compound, system, functional, remark, quadrupole coupling C_Q of ⁶⁷Zn [MHz]
amorphous InGaZnO4 quenched at 270 K/ps, "Zn atom (bonded to 3 O; 2.86 Å from the defect) at interstitial H (charge -1; as H on metal; nearest metals In at 1.9 Å, In at 1.9 Å, Zn at 2.9 Å, Ga at 3.1 Å and Zn at 3.7 Å)", LAK on r2SCAN geometries, such values missed their lab check; a learned potential made the glass; usually not the lowest form at this charge, 48.4